Mn2Rh3Ge [Cmmm]; DFT (PBEsol); net spin moment: 1.51 μB/atom